We ran DFT-r2SCAN on SnZr6Sb in Amm2, No. 38 and found that its number of 4d electrons per zirconium atom in filled states is 3.2, its DOS-weighted average of E − E_F over occupied Zr 4d states is -1.43 eV, its number of 5s electrons per tin atom in filled states is 1.3, its DOS-weighted average of E − E_F over occupied Sn 5s states is -8.12 eV, its number of 5p electrons per tin atom in filled states is 3.1 and its DOS-weighted average of E − E_F over occupied Sn 5p states is -2.86 eV.